Calculated properties

Calculations on KLiB2O4 (I-4, #82) with DFT-PBEsol yield a calculated bandgap of 5.92 eV.